HSE06+SOC run on BaCuS3Sc [Cmcm] finished: undoped Seebeck coefficient (900 K) = -228 μV/K